First-principles data

Within PBEsol, tetragonal (P42/nmc) ZrO2 co-doped with Gd on 6.25% and Ti on 3.12% of the cation sites, with compensating vacancies on 1.56% of the O sites (no applied stress, one SQS realization with cell contents Zr29Gd2TiO63) (remark: the same calculation in r2SCAN+rVV10 missed its lab check) is found to have a ΔE vs. Pca2_1 of -15.1 meV per formula unit. vacancy-compensated Cd-doped Hf0.5Zr0.5O2 in the antipolar Pbca structure, 6.25% Cd on cation sites, 3.12% V_O on O sites (no applied stress, one SQS realization with cell contents Hf15Zr15Cd2O62) was studied in r2SCAN+rVV10 (remark: not checked against measurements), where its ΔE vs. Pca2_1 equals -19.8 meV per formula unit. tetragonal (P42/nmc) ZrO2 with Ca on 3.12% of the cation sites and compensating vacancies on 1.56% of the O sites (stress-free, one quasi-random Zr31CaO63 cell) was studied in r²SCAN (remark: the same calculation in r2SCAN+rVV10 missed its lab check), where its ΔE vs. Pca2_1 equals 18.8 meV per formula unit. Within r²SCAN, vacancy-compensated Be-doped Hf0.5Zr0.5O2 in the antipolar Pbca structure, 6.25% Be on cation sites, 3.12% V_O on O sites (no applied stress, one SQS realization with cell contents Hf15Zr15Be2O62) (remark: not checked against measurements) is found to have a ΔE vs. Pca2_1 of 6.4 meV per formula unit. tetragonal (P42/nmc) Hf0.5Zr0.5O2 with Ce on 6.25% of the cation sites (stress-free, one quasi-random Hf15Zr15Ce2O64 cell) was studied in r²SCAN (remark: the same calculation in r2SCAN+rVV10 missed its lab check), where its ΔE vs. Pca2_1 equals 45.6 meV per formula unit. Within LDA, orthorhombic antipolar HfO2 (space group No. 61, Pbca) containing yttrium on 12.5% and tantalum on 12.5% of its cation sites (no applied stress, one SQS realization with cell contents Hf24Y4Ta4O64) (remark: not checked against measurements) is found to have a ΔE vs. Pca2_1 of -15.5 meV per formula unit. non-polar orthorhombic (Pbcn) HfO2 with Nb on 3.12% of the cation sites and N on 1.56% of the anion sites (stress-free, one quasi-random Hf31NbO63N cell) was studied in HSE06 on r2SCAN+rVV10 geometries (remark: not checked against measurements), where its ΔE vs. Pca2_1 equals -10.0 meV per formula unit. orthorhombic HfO2 (Pbcn, nonpolar) doped with 3.12 cation% V and 1.56 anion% N (no applied stress, one SQS realization with cell contents Hf31VO63N) was studied in r²SCAN (remark: not checked against measurements), where its ΔE vs. Pca2_1 equals 9.1 meV per formula unit. Within r2SCAN+rVV10, monoclinic P21/c HfO2 with 6.25% cation-site Sc doping and 1.56% of O sites vacant for charge compensation (no applied stress, one SQS realization with cell contents Hf30Sc2O63) (remark: not checked against measurements) is found to have a ΔE vs. Pca2_1 of -45.5 meV per formula unit. Within r2SCAN+rVV10, tetragonal (P42/nmc) Hf0.5Zr0.5O2 co-doped with Al on 3.12% and Ga on 3.12% of the cation sites, with compensating vacancies on 1.56% of the O sites (no applied stress, one SQS realization with cell contents Hf15Zr15AlGaO63) (remark: this method missed its lab check) is found to have a ΔE vs. Pca2_1 of 10.8 meV per formula unit. non-polar orthorhombic (Pbcn) HfO2 with Ca on 3.12% of the cation sites and compensating vacancies on 1.56% of the O sites (stress-free, one quasi-random Hf31CaO63 cell) was studied in PBEsol (remark: not checked against measurements), where its ΔE vs. Pca2_1 equals 81.2 meV per formula unit. Within HSE06 on r2SCAN+rVV10 geometries, tetragonal (P42/nmc) ZrO2 with Pb on 3.12% of the cation sites and compensating vacancies on 1.56% of the O sites (stress-free, one quasi-random Zr31PbO63 cell) (remark: the same calculation in r2SCAN+rVV10 missed its lab check) is found to have a ΔE vs. Pca2_1 of 30.0 meV per formula unit. lanthanum and tantalum co-doped o-Hf0.5Zr0.5O2 (Pbcn), dopant contents 3.12% La and 3.12% Ta of cation sites (no applied stress, one SQS realization with cell contents Hf15Zr15LaTaO64) was studied in HSE06 on r2SCAN+rVV10 geometries (remark: not checked against measurements), where its ΔE vs. Pca2_1 equals 10.0 meV per formula unit. Within r²SCAN, Ge-doped monoclinic Hf0.25Zr0.75O2 (P21/c) with 6.25% of cation sites substituted (no applied stress, one SQS realization with cell contents Zr23Hf7Ge2O64) (remark: not checked against measurements) is found to have a ΔE vs. Pca2_1 of -45.4 meV per formula unit. Within HSE06 on r2SCAN+rVV10 geometries, m-phase Hf0.25Zr0.75O2 (P21/c), uncompensated V_O site fraction 6.25% (no applied stress, one SQS realization with cell contents Zr24Hf8O60) (remark: not checked against measurements) is found to have a ΔE vs. Pca2_1 of -51.3 meV per formula unit. Within r2SCAN+rVV10, HfO2 in the tetragonal P42/nmc structure with Nd replacing 12.5% of the cations, charge-balanced by vacancies on 3.12% of the O sites (no applied stress, one SQS realization with cell contents Hf28Nd4O62) (remark: this method missed its lab check; the polar phase is strongly distorted; the tetragonal cell is distorted, and is tetragonal only on average) is found to have a ΔE vs. Pca2_1 of -10.5 meV per formula unit.